compound & system & method & remark & total electron impact ionisation cross-section at 10 eV [Å²] & total electron impact ionisation cross-section at 12 eV [Å²] & total electron impact ionisation cross-section at 15 eV [Å²] & total electron impact ionisation cross-section at 20 eV [Å²] & total electron impact ionisation cross-section at 30 eV [Å²] & total electron impact ionisation cross-section at 50 eV [Å²] \\
\hline
gaseous Mo(O2CH)2 & name: bis(formato)molybdenum & binary-encounter-Bethe (BEB) theory on G0W0 levels//ωB97X-D3(BJ) & not checked against measurements & 0.270 & 0.800 & 2.36 & 5.25 & 9.80 & 14.0 \\
gaseous SnCl2(SMe2) & name: dichloro(dimethyl sulfide)tin & binary-encounter-Bethe (BEB) theory on G0W0 levels//ωB97X-D3(BJ) & not checked against measurements & 0.242 & 1.43 & 4.50 & 9.78 & 16.6 & 21.3 \\